Calculated properties

DFT (r2SCAN) gives Mo2Ir3Pt3 (space group Pm) an E_form of -0.23 eV atom⁻¹.